Simulation summary

According to optB88-vdW, triclinic PdS2Br6 (P-1, No. 2) has a volume of 27.1 Å³ per atom.
According to PET-MAD-S 1.6 (machine-learned potential), tetragonal Cd2Pt2SeTe3 (I4/mmm, No. 139) has a volume of 23.5 Å³ per atom.
According to r²SCAN, monoclinic MgZn2Au8 (C2/m, No. 12) has a volume of 16.8 Å³ per atom.
At the HSE06 level, triclinic ZnCu2GeS3Te (P1, No. 1) (under an applied pressure of 6 GPa) shows a volume of 19.3 Å³ per atom.
According to MACE-MPA-0 (machine-learned potential), triclinic BiSr2SbO2S3 (P-1, No. 2) (80% unlike-species pairs, P-1 ordering) has a volume of 23.0 Å³ per atom.
At the MACE-MPA-0 (machine-learned potential) level, TaNb3Mo3Al (R3) (+1.5% biaxial strain in the (11-20) plane) shows a volume of 17.2 Å³ per atom.
At the MACE-MPA-0 (machine-learned potential) level, rhombohedral BiInPd4Mn2 (R-3m, No. 166) shows a volume of 17.4 Å³ per atom.
At the PBEsol level, Cu2HgSnTe4 (I-42m) (-1.5% biaxial strain in the (100) plane) shows a volume of 29.2 Å³ per atom.